Calculated properties

Within rev-vdW-DF2, bis(1-dimethylamino-2-propoxo)copper adsorbed on bare Cu(111) (molecularly adsorbed at 0.67 per nm²) (remark: partly dissociated, with a bond stretched by over 18%) is found to have a shortest bond from adsorbate Cu to surface Cu of 2.50 Å.
CuCl on Al-terminated theta-phase CuAl2(001) with a preadsorbed chlorine density of 8.2 × 10¹⁴ atoms/cm² (slab area 1.46 × 10⁻¹⁴ cm² per cell) was studied in rev-vdW-DF2 (remark: the surface itself rearranges; an adsorbed state may be short-lived; it may split as it lands), where its shortest bond from adsorbate Cu to surface Cu equals 2.33 Å, its shortest bond from adsorbate Cu to surface Al equals 2.60 Å and its Cu-Cl bond length within the adsorbate equals 2.11 Å.